BaSrCoN₂ in C2/m, temperature: 300 / Boltzmann equation in the hybrid HSE06 (remark: without scattering by spins, k-mesh untested) / mean phonon thermal conductivity at room temperature from Boltzmann transport with the HSE06 hybrid functional 3.38 W/(m·K) / lattice thermal conductivity along the least conductive direction at room temperature (BTE, HSE06) 2.56 W/(m·K) / κ_L anisotropy (max/min) at room temperature from the HSE06 phonon BTE 1.60
Y₃VO₆ in Cmc2₁, (1 1 0) face / r²SCAN / ionization energy 2.37 eV